DFT results

Sr2Au2SbP (P-6m2) was studied in r²SCAN+rVV10, where its asymmetry parameter of the electric field gradient at P equals 0.00.

CuIrRhNb (F$\bar{4}$3m, #216) was studied in r2SCAN, where its first-neighbor distance r(Nb–Ir) equals 2.65 angstrom and its first-neighbor distance r(Rh–Cu) equals 2.65 angstrom.

Within r²SCAN+rVV10, Ga$_2$HgPbI$_8$ (C2/m, #12) is found to have an energy above the convex hull of 67 meV/atom, a cohesive energy E$_c$ of 2.28 eV per atom, a ρ of 5.11 g/cm3 and a SOC-corrected formation energy of -0.451 eV per atom.

Within r2SCAN, Ga$_5$Pt$_2$Ti$_4$ (P2/m, #10) is found to have a DOS(E$_F$) of 0.33 per eV per atom.